Pt6Zn2N (space group Fm-3m, cubic) by r²SCAN => volume 14.4 Å³/atom
In3NbO4 (space group Imm2, orthorhombic) by MACE-MPA-0 (machine-learned potential) => volume 19.4 Å³/atom
RbSnP (space group R3m, rhombohedral) by r²SCAN => density 4.132 g/cm³, mean distance to the nearest neighbour 2.878 Å, lattice constant a 4.038 Å, lattice constant c 20.07 Å, mean distance from the Rb site to its 3 nearest neighbours 3.345 Å
TaRhRuCu (space group F-43m, cubic) by PBEsol => computed band gap 0.00 eV
D022 NbGa3 by HSE06 (remark: without LO-TO splitting) => highest zone-center phonon frequency 249 cm-1
Ta6AgSn (space group Pm-3, cubic) by r²SCAN => formation energy 0.13 eV/atom
ZrCoNiSi2 (space group I-4m2, tetragonal) by SCAN (remark: doubtful: it includes the strain energy of another functional's geometry) => formation energy -0.84 eV/atom
Ta2WO8 (space group Cm, monoclinic), under biaxial strain of +2.25% in the (001) plane, other dimensions fixed by SevenNet-0 (machine-learned potential) (remark: doubtful) => energy relative to the unstrained cell 23.87 meV/atom, mean in-plane stress, positive in tension 11.29 GPa